DFT results

[derived from diffusion Monte Carlo on cohesion (with LDA's fixed nodes) and from the RPA on formation and cohesion (on r2SCAN's orbitals)] Ba3 O5 Si1 [I4/mcm]: shortfall of the RPA's cohesive energy = 0.20 eV per atom